Calculated properties

Compound; System; Functional; W 5d share of the orbital emptied by vertical ionization [%]; Cl 3p share of the orbital emptied by vertical ionization [%]; Root-mean-square radius of the orbital emptied by vertical ionization [Å]
gaseous WCl5(NMe3); name: pentachloro(trimethylamine)tungsten; ωB97M-V//ωB97X-D3(BJ); 64; 33; 1.7